[PBEsol] TaMnFe4 (space group P-6m2) (remark: doubtful: the average over energy may be far from the value at the Fermi level itself, and can even change the other way): density of states within about 0.4 eV of the Fermi level = 1.215 states/eV per atom
[LDA (VWN)] NbWMo2S8 (space group P3m1) (remark: doubtful): density of states within about 0.4 eV of the Fermi level = 0.188 states/eV per atom